When the (010) face of Gd4Al4O11 (space group #6) is calculated with r2SCAN, the surface energy γ is 1.62 J m⁻². We ran r2SCAN+rVV10 on Gd4C2I5 (space group C2/m) and found that its compression modulus is 36 GPa. When InNbO3 (space group #148) is calculated with HSE06, the total magnetic moment per atom is 0.00 μB/atom. When CoTi2O5 (space group #36) is calculated with r2SCAN+U, the crystallographic density D_x is 4.22 g/cm3 and the energy relative to the most stable decomposition products is 30 meV/atom. When GdZnAl (space group #194) is calculated with r2SCAN+rVV10, the formation enthalpy is -0.48 eV per atom. When YWN2 (space group #62) is calculated with r2SCAN+rVV10, the crystallographic density D_x is 10.51 g/cm3, the energy relative to the most stable decomposition products is -40 meV/atom, the cohesion energy is 6.92 eV per atom and the total density of states (TDOS) at E_F is 0.06 per eV per atom. When MnCuGa (space group #74) is calculated with r2SCAN, the shear modulus μ is 78 GPa and the Young modulus is 189 GPa. We ran the study of adsorption in HSE06 (starting from r2SCAN's structures) on the (103) face of CaPt2Al2 (space group #139) and found that its adsorption energy E_ads of H at the HSE06 level is -0.356 eV, its energy of adsorption of CO from the Heyd–Scuseria–Ernzerhof (HSE06) functional is -1.12 eV and its ΔE_ads(H) − ΔE_ads(CO) (HSE06) is 0.77 eV. We ran r2SCAN+U+rVV10 on the (10-2) face of Na2Ni3O5 (space group #12) and found that its surface energy γ is 0.86 J m⁻². When BaSrZnP2 (space group Cmc21) is calculated with the study of doping limits (r2SCAN+rVV10, against HSE06's band edges), the p-type doping limit relative to the valence band maximum is -0.56 eV, the upper limit of the Fermi level under n-type doping, measured down from the CBM is -0.55 eV and the larger of the n-type and p-type doping limits is -0.55 eV. When the (331) face of HgPb26 (space group #225) is calculated with r2SCAN, the work function is 3.81 eV. When PtPbBi (space group #10) is calculated with r2SCAN, the average volume per atom is 26.8 Å³/atom.